Sm3InN in Pm-3m by DFT (r2SCAN) -> energy of formation -0.97 eV/atom
rock-salt ScN, neutral H in an interstitial position, Sc-rich case, periodic cell with 32 atoms by DFT (LDA) (remark: doubtful: it includes the strain energy of another functional's geometry) -> defect formation energy 0.40 eV